Simulation summary

| crystal | symmetry | system | functional | remark | common logarithm of the equilibrium He-to-host atom ratio in solid solution at 100 °C | common logarithm of the equilibrium He-to-host atom ratio in solid solution at 400 °C | common logarithm of the equilibrium He-to-host atom ratio in solid solution at 800 °C |
|---|---|---|---|---|---|---|---|
| cubic Ir | Fm-3m, #225 | He at a vacancy trap site, p(He) = 1 bar, vacancies in thermal equilibrium, compound formation neglected | RPBE on rescaled r2SCAN geometries | not checked against measurements | -49.8 | -30.4 | -21.4 |